Simulation summary

Hf4C3N (R-3m, no. 166) by r2SCAN+rVV10 -> average DOS within approximately ±0.2 eV of the Fermi level 0.141 states/eV per atom
ordered W0.25Mo0.75Te2 (P-6m2, no. 187) by PBE0@PBE -> calculated minimum direct energy gap 2.128 eV